Relaxed structures from a DFT study of interstitial O near the interface of orthorhombic Hf0.5Zr0.5O2(100) on amorphous SiO2

They can include metastable forms and reference structures, such as a clean host or a free molecule. Learned potentials proposed many of the starting structures, and made any amorphous part.

A periodic cell (Hf25O175Si37Zr25, charge +1, net moment 1 μB), relaxed in r2SCAN:
262
Lattice="11.3069 0 0 0.0483 11.343 0 0 0 25.8547" pbc="T T T"
O 9.669 7.986 -0.002
O 11.172 10.271 0.031
O 6.715 1.06 0.149
O 2.857 6.004 0.16
O 4.929 7.645 0.219
O 9.29 1.871 0.281
O 0.321 6.768 0.316
O 7.247 8.832 0.25
O 4.857 4.103 0.402
O 2.431 10.914 0.373
Zr 2.414 1.836 0.941
Zr 9.098 4.112 0.93
Hf 1.076 4.958 0.919
Hf 3.54 9.287 1.041
Zr 11.28 8.6 1.177
Hf 5.902 2.766 1.35
Zr 4.63 5.834 1.281
Zr 6.819 10.688 1.261
Hf 10.453 0.602 1.429
Hf 8.218 7.392 1.389
O 8.786 10.727 1.738
O 4.242 1.582 1.776
O 10.902 3.678 1.819
O 6.582 6.185 1.849
O 1.846 8.438 1.878
O 7.68 3.313 2.424
O 2.017 3.41 2.43
O 5.309 10.083 2.402
O 0.924 1.084 2.467
O 8.886 5.6 2.575
O 4.15 7.914 2.648
O 9.901 7.919 2.553
O 6.48 1.015 2.735
O 3.21 5.583 2.668
O 11.027 10.227 2.685
O 0.694 6.114 2.938
O 5.281 4.008 3.008
O 7.473 8.66 2.967
O 2.997 10.716 3.041
O 9.777 1.608 3.112
Zr 4.588 0.506 3.61
Zr 0.252 2.847 3.603
Zr 7.048 5.108 3.635
Zr 2.409 7.324 3.606
Zr 9.256 9.689 3.711
Hf 5.635 8.585 3.949
Hf 7.94 1.805 4.008
Hf 3.416 4.071 4.008
Hf 10.295 6.294 4.001
Hf 1.243 10.877 3.98
O 3.464 1.976 4.453
O 10.315 4.227 4.513
O 5.807 6.522 4.464
O 1.226 8.786 4.501
O 8.075 11.091 4.524
O 5.049 10.33 5.031
O 0.491 1.281 5.054
O 7.288 3.549 5.063
O 2.739 5.808 5.128
O 9.559 8.085 5.054
O 1.658 3.555 5.226
O 8.454 5.823 5.213
O 6.159 1.291 5.316
O 3.929 8.075 5.255
O 10.695 10.379 5.28
O 4.67 4.244 5.713
O 0.158 6.508 5.726
O 6.946 8.801 5.677
O 2.446 11.074 5.731
O 9.148 1.999 5.772
Zr 2.281 1.801 6.273
Zr 9.101 4.076 6.284
Zr 4.569 6.336 6.267
Zr 0.058 8.624 6.268
Zr 6.84 10.884 6.272
Hf 10.358 0.623 6.62
Hf 5.865 2.878 6.64
Hf 1.356 5.134 6.649
Hf 8.114 7.416 6.578
Hf 3.631 9.666 6.597
O 6.424 6.213 7.109
O 1.915 8.531 7.125
O 4.128 1.729 7.158
O 10.939 3.954 7.176
O 8.667 10.822 7.179
O 0.819 1.132 7.656
O 7.625 3.42 7.73
O 3.14 5.65 7.704
O 9.873 7.956 7.651
O 5.383 10.228 7.659
O 8.777 5.678 7.84
O 11.03 10.216 7.846
O 6.521 1.153 7.949
O 1.984 3.395 7.927
O 4.269 7.97 7.861
O 7.496 8.545 8.332
O 5.239 3.94 8.419
O 0.742 6.258 8.353
O 3.035 10.801 8.378
O 9.753 1.72 8.454
Zr 4.71 0.659 8.893
Zr 6.944 5.203 8.907
Zr 2.488 7.438 8.879
Zr 9.189 9.743 8.894
Zr 0.173 2.897 8.951
Hf 10.195 6.418 9.176
Hf 1.197 10.844 9.166
Hf 7.919 1.908 9.34
Hf 3.415 4.066 9.32
Hf 5.686 8.68 9.264
O 5.695 6.604 9.68
O 1.201 8.796 9.657
O 10.291 4.34 9.826
O 3.478 1.97 9.909
O 8.136 11.235 9.971
O 0.538 1.219 10.226
O 9.586 8.151 10.236
O 2.724 5.836 10.267
O 5.099 10.461 10.251
O 7.312 3.676 10.434
O 8.403 5.962 10.41
O 10.667 10.397 10.388
O 3.884 8.202 10.545
O 6.093 1.473 10.577
O 1.604 3.558 10.623
O 11.297 6.546 11.021
O 7.002 8.974 10.951
O 4.644 4.282 11.052
O 9.161 2.154 11.165
O 2.271 10.882 11.155
Zr 0.107 8.664 11.439
Zr 2.261 1.606 11.521
Zr 9.053 4.274 11.518
Zr 4.462 6.407 11.452
Zr 6.592 10.982 11.53
Hf 10.294 0.563 11.693
Hf 8.23 7.553 11.834
Hf 1.252 5.291 11.863
Hf 5.917 3.073 12.122
O 6.392 6.387 12.162
O 1.806 8.231 12.288
Hf 3.339 9.489 12.31
O 10.904 3.971 12.515
O 8.526 11.157 12.641
O 0.46 1.511 12.737
O 3.021 5.849 12.848
O 3.584 1.124 12.938
O 9.879 8.207 12.886
O 8.8 5.821 12.997
O 10.972 10.343 12.961
O 6.175 1.245 13.09
O 5.148 10.417 13.06
O 7.478 3.826 13.238
O 4.63 7.776 13.18
O 1.976 3.375 13.279
O 8.9 0.744 13.49
Si 0.379 2.945 13.478
O 7.301 8.314 13.523
O 4.627 3.491 13.626
Si 6.117 7.263 13.579
Si 4.857 0.539 13.775
O 0.816 5.86 13.797
Si 10.361 9.27 14.04
Si 7.835 5.173 14.165
O 2.697 9.903 14.158
Si 2.295 6.154 14.345
Si 3.239 3.57 14.414
O 6.51 6.05 14.623
O 0.331 8.71 14.821
O 11.109 2.756 14.918
O 9.217 9.609 15.129
O 2.943 4.94 15.205
O 2.57 7.484 15.191
Si 1.896 8.96 15.188
O 4.814 0.703 15.393
O 2.905 2.377 15.462
O 8.72 4.995 15.496
O 0.382 0.311 15.972
Si 11.1 1.79 16.219
Si 4.135 1.848 16.371
O 9.542 7.362 16.448
O 5.08 3.172 16.543
O 9.539 1.608 16.587
Si 9.227 8.95 16.637
Si 9.433 5.775 16.743
O 1.806 9.578 16.696
O 10.826 5.01 17.065
Si 0.564 10.516 17.15
O 0.582 2.631 17.349
O 7.517 3.088 17.322
O 7.801 9.147 17.427
O 10.469 9.699 17.382
Si 6.059 3.589 17.767
O 3.695 1.395 17.865
Si 8.718 2.176 17.857
Si 11.106 3.811 18.14
O 8.648 5.581 18.124
O 6.11 5.163 18.169
O 0.82 0.002 18.505
O 8.099 0.929 18.658
O 9.752 3.094 18.714
Si 7.086 8.917 18.9
Si 7.353 5.816 19.026
O 5.581 2.734 19.051
O 5.47 9.055 19.176
Si 4.264 1.843 19.343
O 7.332 7.388 19.314
O 0.689 4.328 19.352
O 1.298 6.902 19.691
O 7.796 9.964 19.905
Si 8.453 0.067 19.975
Si 0.321 10.948 19.977
O 4.705 0.522 20.135
O 0.559 9.37 20.06
O 10.075 11.248 20.102
O 3.303 2.663 20.379
O 7.49 5.062 20.441
Si 1.178 5.441 20.381
O 3.09 8.745 20.416
Si 1.558 8.24 20.573
Si 4.699 8.792 20.604
O 2.641 5.102 20.943
O 1.005 0.433 21.133
O 7.974 0.902 21.245
O 5.094 4.358 21.195
O 5.19 7.432 21.343
Si 3.583 3.903 21.424
Si 4.695 0.153 21.717
Si 6.591 4.614 21.705
O 0.181 5.53 21.658
O 5.091 9.929 21.697
O 1.079 7.946 22.1
O 7.224 3.258 22.286
O 3.27 0.397 22.38
Si 7.237 1.66 22.428
O 5.745 1.058 22.548
Si 1.699 0.643 22.559
O 6.494 5.764 22.845
Si 0.447 6.627 22.825
Si 5.458 7.012 22.887
O 3.397 3.658 23.024
O 1.405 2.125 23.145
O 4.079 6.672 23.649
O 10.392 6.779 23.676
O 6.163 8.213 23.741
O 1.221 10.917 23.671
O 8.091 1.378 23.781
O 1.599 6.199 23.862
Si 2.518 2.844 24.119
Si 2.814 6.936 24.657
O 3.311 1.727 24.965
O 2.641 8.466 25.158
Si 5.868 8.671 25.242
Si 7.916 1.892 25.275
Si 10.176 6.44 25.259
Si 1.126 11.098 25.256
O 1.868 3.58 25.47
O 10.67 4.786 25.506
O 7.424 3.396 25.634
O 5.194 10.097 25.627
O 0.582 1.224 25.786
O 8.628 5.894 25.809

A periodic cell (Hf25O175Si37Zr25, net moment 2 μB), relaxed in r2SCAN:
262
Lattice="11.3069 0 0 0.0483 11.343 0 0 0 25.8547" pbc="T T T"
O 11.173 10.265 0.018
O 6.721 1.056 0.153
O 2.864 5.995 0.156
O 4.932 7.639 0.217
O 9.296 1.863 0.278
O 0.331 6.764 0.303
O 7.251 8.826 0.259
O 4.86 4.09 0.398
O 2.434 10.909 0.362
Zr 2.422 1.828 0.94
Zr 9.106 4.105 0.933
Hf 1.08 4.954 0.927
Hf 3.55 9.296 1.059
Zr 11.293 8.596 1.168
Zr 4.642 5.825 1.279
Zr 6.829 10.687 1.267
Hf 10.461 0.599 1.432
Hf 5.902 2.757 1.357
Hf 8.231 7.381 1.39
O 8.791 10.72 1.739
O 4.251 1.561 1.763
O 10.912 3.658 1.806
O 6.598 6.166 1.831
O 1.859 8.426 1.872
O 0.942 1.072 2.449
O 7.689 3.296 2.422
O 2.026 3.403 2.419
O 5.331 10.065 2.401
O 9.92 7.91 2.539
O 8.903 5.588 2.556
O 4.171 7.915 2.647
O 3.229 5.581 2.667
O 11.041 10.221 2.671
O 6.476 1.006 2.75
O 0.715 6.098 2.915
O 5.289 3.999 2.999
O 7.495 8.632 2.988
O 3.014 10.688 3.011
O 9.783 1.592 3.11
Zr 4.598 0.478 3.624
Zr 0.262 2.838 3.607
Zr 7.06 5.086 3.628
Zr 2.434 7.325 3.608
Zr 9.273 9.687 3.718
Hf 7.94 1.786 4.032
Hf 3.421 4.053 4
Hf 10.323 6.281 3.984
Hf 5.657 8.574 3.964
Hf 1.257 10.871 3.971
O 3.487 1.961 4.427
O 5.825 6.517 4.441
O 10.345 4.223 4.495
O 1.236 8.78 4.494
O 8.078 11.066 4.535
O 0.518 1.272 5.021
O 9.582 8.068 5.032
O 5.085 10.315 5.024
O 7.292 3.538 5.059
O 2.744 5.8 5.117
O 1.682 3.544 5.22
O 8.485 5.79 5.16
O 3.937 8.062 5.232
O 10.716 10.376 5.26
O 6.203 1.278 5.376
O 4.631 4.196 5.708
O 0.163 6.507 5.715
O 2.484 11.08 5.697
O 9.176 2.001 5.75
O 6.964 8.782 5.76
Zr 2.336 1.804 6.288
Zr 9.118 4.057 6.296
Zr 4.543 6.301 6.259
Zr 0.057 8.621 6.266
Zr 6.877 10.883 6.353
Hf 8.121 7.317 6.513
Hf 10.409 0.652 6.596
Hf 1.355 5.118 6.648
Hf 3.637 9.662 6.577
Hf 5.865 2.891 6.686
O 6.419 5.923 6.943
O 10.976 3.93 7.134
O 1.918 8.525 7.103
O 4.157 1.714 7.181
O 8.746 10.863 7.17
O 0.858 1.152 7.597
O 5.347 10.218 7.632
O 7.639 3.432 7.749
O 3.122 5.647 7.697
O 9.764 8.054 7.657
O 8.876 5.646 7.776
O 4.255 7.946 7.822
O 11.138 10.241 7.798
O 2.008 3.405 7.95
O 6.561 1.129 8.03
O 0.708 6.297 8.317
O 7.164 7.616 8.346
O 9.784 1.767 8.435
O 5.234 3.906 8.448
O 3.08 10.793 8.367
Zr 6.926 5.301 8.883
Zr 2.472 7.426 8.868
Zr 9.385 9.889 8.942
Zr 4.757 0.622 8.986
Zr 0.186 2.912 8.96
O 7.368 9.596 8.955
Hf 10.179 6.486 9.166
Hf 1.271 10.871 9.16
Hf 5.585 8.638 9.276
Hf 7.942 1.996 9.383
Hf 3.432 4.059 9.364
O 1.198 8.784 9.645
O 5.446 6.449 9.669
O 10.318 4.407 9.822
O 3.528 1.97 9.977
O 8.41 0.081 10.138
O 0.675 1.261 10.097
O 9.593 8.251 10.246
O 2.665 5.847 10.279
O 5.118 10.482 10.33
O 7.285 3.776 10.427
O 8.42 6.031 10.384
O 10.796 10.458 10.406
O 3.867 8.227 10.542
O 6.212 1.495 10.663
O 1.597 3.573 10.654
O 11.276 6.602 11.027
O 6.984 8.937 11.022
O 4.585 4.274 11.118
O 2.27 10.869 11.13
O 9.169 2.299 11.195
Zr 2.181 1.604 11.525
Zr 9.05 4.331 11.494
Zr 4.4 6.4 11.475
Zr 0.18 8.721 11.476
Hf 9.94 0.463 11.709
Zr 6.74 11.05 11.73
Hf 8.319 7.567 11.835
Hf 1.199 5.307 11.865
Hf 5.895 3.102 12.145
O 6.378 6.427 12.121
O 1.866 8.273 12.299
Hf 3.4 9.568 12.295
O 10.859 4.041 12.542
O 0.265 1.527 12.604
O 8.44 11.177 12.698
O 2.973 5.828 12.871
O 9.925 8.216 12.91
O 3.479 1.029 12.982
O 8.786 5.868 13.01
O 10.962 10.382 12.968
O 5.192 10.437 13.138
O 6.08 1.322 13.17
O 4.612 7.803 13.169
O 1.889 3.311 13.293
O 7.433 3.881 13.263
Si 0.276 2.905 13.422
O 7.281 8.395 13.437
Si 6.11 7.314 13.515
O 4.54 3.469 13.645
Si 4.788 0.551 13.82
O 0.761 5.921 13.792
Si 10.348 9.326 14.044
Si 7.812 5.22 14.165
O 2.729 9.911 14.166
Si 3.148 3.55 14.418
Si 2.239 6.161 14.353
O 6.522 6.152 14.608
O 0.327 8.778 14.837
O 11.025 2.705 14.876
O 9.2 9.607 15.15
O 2.838 4.92 15.213
O 2.544 7.485 15.199
Si 1.904 8.98 15.177
O 4.756 0.709 15.444
O 2.843 2.38 15.504
O 8.68 5.018 15.506
O 0.356 0.298 15.967
Si 11.056 1.771 16.194
Si 4.085 1.865 16.397
O 9.54 7.364 16.468
O 9.503 1.578 16.596
O 5.036 3.187 16.573
Si 9.232 8.952 16.649
Si 9.416 5.779 16.746
O 1.824 9.59 16.699
O 10.806 5.005 17.055
Si 0.569 10.51 17.145
O 0.543 2.624 17.315
O 7.491 3.083 17.326
O 7.808 9.146 17.449
O 10.477 9.692 17.4
Si 6.037 3.592 17.778
O 3.661 1.414 17.9
Si 8.691 2.167 17.858
Si 11.085 3.801 18.122
O 8.643 5.578 18.135
O 6.102 5.166 18.182
O 0.824 0.003 18.5
O 8.069 0.931 18.676
O 9.732 3.088 18.706
Si 7.088 8.912 18.914
Si 7.349 5.812 19.037
O 5.571 2.742 19.072
O 5.47 9.048 19.184
O 0.673 4.317 19.335
O 7.332 7.384 19.333
Si 4.257 1.847 19.363
O 1.275 6.896 19.68
O 7.79 9.96 19.925
Si 8.447 0.065 19.982
Si 0.319 10.951 19.968
O 4.713 0.524 20.143
O 0.562 9.374 20.061
O 10.07 11.247 20.086
O 3.3 2.657 20.408
O 7.487 5.053 20.45
Si 1.165 5.43 20.365
O 3.088 8.717 20.407
Si 1.55 8.23 20.564
Si 4.694 8.779 20.607
O 2.633 5.101 20.921
O 0.994 0.44 21.129
O 5.083 4.375 21.205
O 7.982 0.896 21.261
O 5.197 7.427 21.349
Si 3.574 3.913 21.434
Si 4.69 0.145 21.723
Si 6.584 4.611 21.713
O 0.18 5.515 21.654
O 5.071 9.919 21.701
O 1.07 7.935 22.089
O 7.205 3.247 22.288
O 3.262 0.399 22.372
Si 7.233 1.65 22.438
Si 1.692 0.648 22.555
O 5.746 1.036 22.56
Si 0.451 6.614 22.821
O 6.5 5.762 22.853
Si 5.463 7.011 22.896
O 3.383 3.676 23.031
O 1.401 2.132 23.135
O 4.083 6.671 23.65
O 10.396 6.766 23.669
O 6.17 8.213 23.746
O 1.216 10.919 23.663
O 8.092 1.376 23.786
O 1.61 6.196 23.852
Si 2.512 2.844 24.122
Si 2.818 6.935 24.663
O 3.308 1.72 24.949
O 2.645 8.465 25.158
Si 7.92 1.89 25.281
Si 10.182 6.434 25.257
Si 5.873 8.668 25.251
Si 1.127 11.096 25.251
O 1.869 3.575 25.472
O 10.677 4.782 25.504
O 7.428 3.393 25.632
O 5.2 10.095 25.627
O 0.585 1.222 25.777
O 8.634 5.889 25.799
O 9.676 7.98 25.844

A periodic cell (Hf25O175Si37Zr25, charge +2), relaxed in r2SCAN:
262
Lattice="11.3069 0 0 0.0483 11.343 0 0 0 25.8547" pbc="T T T"
O 11.18 10.268 0.038
O 6.717 1.062 0.149
O 2.855 5.995 0.129
O 4.919 7.657 0.235
O 9.29 1.876 0.284
O 0.329 6.768 0.316
O 7.248 8.832 0.251
O 2.448 10.928 0.348
O 4.86 4.123 0.396
Zr 9.093 4.105 0.942
Zr 2.396 1.837 0.969
Hf 1.071 4.965 0.967
Hf 3.571 9.338 1.115
Zr 11.292 8.601 1.185
Hf 5.896 2.77 1.344
Zr 4.637 5.849 1.291
Zr 6.827 10.693 1.258
Hf 10.45 0.602 1.429
Hf 8.218 7.39 1.392
O 8.789 10.728 1.733
O 4.236 1.585 1.773
O 10.902 3.672 1.826
O 6.586 6.186 1.848
O 1.864 8.439 1.866
O 7.672 3.309 2.425
O 2.009 3.399 2.439
O 5.312 10.076 2.4
O 0.926 1.077 2.466
O 9.903 7.917 2.549
O 3.176 5.575 2.636
O 8.884 5.598 2.576
O 6.473 1.016 2.732
O 4.154 7.904 2.668
O 11.029 10.224 2.685
O 0.685 6.114 2.929
O 5.272 4.025 2.994
O 7.478 8.657 2.967
O 3.001 10.697 3.002
O 9.776 1.604 3.111
Zr 4.598 0.507 3.62
Zr 0.241 2.841 3.622
Zr 7.051 5.104 3.642
Zr 2.412 7.316 3.623
Zr 9.26 9.686 3.717
Hf 7.939 1.802 4.014
Hf 3.416 4.069 4.004
Hf 10.289 6.295 4.009
Hf 5.648 8.577 3.963
Hf 1.245 10.871 3.981
O 3.466 1.974 4.441
O 10.315 4.227 4.514
O 5.811 6.518 4.464
O 1.231 8.784 4.489
O 8.074 11.088 4.52
O 5.051 10.325 5.025
O 0.494 1.273 5.052
O 7.287 3.545 5.061
O 2.744 5.801 5.115
O 9.56 8.082 5.054
O 1.66 3.549 5.225
O 8.458 5.82 5.215
O 6.156 1.287 5.311
O 3.932 8.067 5.262
O 10.704 10.375 5.277
O 4.67 4.238 5.705
O 0.169 6.51 5.715
O 6.948 8.798 5.681
O 2.462 11.071 5.71
O 9.152 1.995 5.767
Zr 2.283 1.799 6.278
Zr 9.1 4.072 6.294
Zr 4.572 6.329 6.276
Zr 0.06 8.621 6.274
Zr 6.841 10.882 6.279
Hf 10.359 0.619 6.625
Hf 5.862 2.875 6.643
Hf 8.115 7.412 6.587
Hf 3.633 9.662 6.601
Hf 1.356 5.128 6.651
O 6.426 6.209 7.108
O 1.916 8.532 7.12
O 4.13 1.723 7.152
O 10.94 3.954 7.173
O 8.669 10.817 7.179
O 9.877 7.951 7.649
O 0.823 1.127 7.651
O 7.625 3.415 7.728
O 3.139 5.647 7.698
O 5.386 10.223 7.657
O 8.776 5.674 7.841
O 11.032 10.213 7.845
O 6.523 1.149 7.946
O 1.986 3.391 7.924
O 4.269 7.966 7.863
O 0.742 6.255 8.347
O 7.499 8.542 8.336
O 9.754 1.718 8.449
O 5.238 3.937 8.413
O 3.037 10.799 8.371
Zr 4.713 0.656 8.895
Zr 6.944 5.196 8.913
Zr 2.49 7.433 8.883
Zr 9.196 9.737 8.897
Zr 0.176 2.894 8.955
Hf 10.198 6.409 9.178
Hf 1.201 10.838 9.169
Hf 7.918 1.907 9.343
Hf 3.416 4.06 9.325
Hf 5.686 8.673 9.268
O 5.698 6.599 9.68
O 1.202 8.791 9.654
O 10.292 4.336 9.822
O 3.481 1.965 9.904
O 8.14 11.231 9.976
O 0.541 1.215 10.222
O 9.585 8.145 10.234
O 5.1 10.456 10.249
O 2.725 5.832 10.264
O 7.315 3.671 10.433
O 8.405 5.956 10.411
O 10.67 10.389 10.385
O 3.885 8.197 10.544
O 6.096 1.466 10.577
O 1.608 3.553 10.619
O 4.648 4.279 11.05
O 11.298 6.54 11.019
O 6.998 8.967 10.959
O 9.172 2.153 11.149
O 2.272 10.878 11.153
Zr 0.108 8.654 11.441
Zr 2.267 1.602 11.524
Zr 9.054 4.272 11.523
Zr 4.46 6.402 11.455
Zr 6.585 10.976 11.539
Hf 10.305 0.563 11.688
Hf 8.234 7.546 11.829
Hf 1.254 5.287 11.867
Hf 5.916 3.068 12.132
O 6.392 6.393 12.162
O 1.806 8.224 12.285
Hf 3.337 9.486 12.319
O 10.907 3.965 12.507
O 8.537 11.123 12.632
O 0.469 1.506 12.734
O 3.591 1.121 12.936
O 3.023 5.849 12.85
O 9.876 8.204 12.885
O 8.8 5.822 12.997
O 10.961 10.337 12.958
O 6.178 1.237 13.092
O 5.147 10.414 13.064
O 7.478 3.829 13.235
O 4.629 7.779 13.18
O 1.978 3.374 13.278
O 8.899 0.772 13.416
Si 0.381 2.941 13.476
O 7.301 8.322 13.525
O 4.627 3.49 13.627
Si 6.114 7.266 13.579
Si 4.858 0.535 13.784
O 0.816 5.858 13.795
Si 10.352 9.267 14.043
Si 7.838 5.173 14.169
O 2.688 9.902 14.157
Si 2.293 6.153 14.349
Si 3.238 3.568 14.419
O 6.515 6.059 14.623
O 0.326 8.712 14.818
O 11.095 2.754 14.908
O 9.206 9.612 15.126
O 2.942 4.939 15.207
O 2.565 7.485 15.191
Si 1.89 8.961 15.193
O 4.81 0.7 15.398
O 2.904 2.373 15.461
O 8.719 4.996 15.498
O 0.376 0.312 15.963
Si 11.091 1.79 16.212
Si 4.13 1.845 16.377
O 9.533 7.368 16.444
O 5.077 3.168 16.546
O 9.532 1.61 16.584
Si 9.217 8.955 16.638
Si 9.43 5.781 16.745
O 1.798 9.581 16.698
O 10.826 5.021 17.062
Si 0.557 10.524 17.147
O 0.581 2.636 17.332
O 7.513 3.088 17.331
O 7.794 9.158 17.425
O 10.461 9.707 17.378
Si 6.054 3.589 17.772
O 3.686 1.397 17.872
Si 8.719 2.18 17.858
Si 11.109 3.816 18.129
O 8.644 5.587 18.124
O 6.104 5.164 18.168
O 0.811 0.016 18.498
O 8.109 0.93 18.662
O 9.757 3.1 18.709
Si 7.086 8.928 18.901
Si 7.345 5.822 19.021
O 5.57 2.739 19.058
O 5.472 9.082 19.181
Si 4.251 1.85 19.349
O 0.705 4.329 19.334
O 7.318 7.394 19.306
O 1.296 6.915 19.674
O 7.811 9.963 19.908
Si 8.461 0.07 19.979
Si 0.325 10.96 19.973
O 4.683 0.532 20.149
O 0.562 9.382 20.052
O 10.083 11.264 20.126
O 3.291 2.675 20.384
O 7.484 5.072 20.44
Si 1.181 5.45 20.357
O 3.092 8.751 20.42
Si 1.559 8.249 20.56
Si 4.7 8.811 20.604
O 2.645 5.127 20.931
O 1.032 0.436 21.127
O 7.97 0.907 21.246
O 5.091 4.36 21.214
O 5.201 7.449 21.337
Si 3.574 3.921 21.417
O 0.176 5.532 21.633
Si 4.696 0.166 21.731
Si 6.593 4.62 21.705
O 5.082 9.94 21.71
O 1.073 7.951 22.089
O 7.233 3.269 22.292
O 3.281 0.419 22.422
Si 7.241 1.67 22.425
Si 1.703 0.637 22.56
O 5.748 1.071 22.556
O 6.497 5.774 22.847
Si 0.44 6.627 22.798
Si 5.47 7.026 22.875
O 3.36 3.688 23.021
O 1.397 2.108 23.175
O 4.08 6.693 23.633
O 10.392 6.768 23.667
O 1.219 10.905 23.668
O 8.097 1.386 23.781
O 1.594 6.194 23.836
O 6.159 8.221 23.75
Si 2.503 2.864 24.117
Si 2.809 6.925 24.623
O 3.344 1.785 24.983
Si 10.182 6.433 25.246
O 2.62 8.44 25.185
Si 5.861 8.673 25.25
Si 1.125 11.097 25.25
Si 7.917 1.897 25.271
O 1.852 3.586 25.483
O 10.68 4.787 25.523
O 7.42 3.399 25.641
O 5.187 10.1 25.64
O 0.587 1.225 25.785
O 8.639 5.89 25.809
O 9.681 7.978 25.851
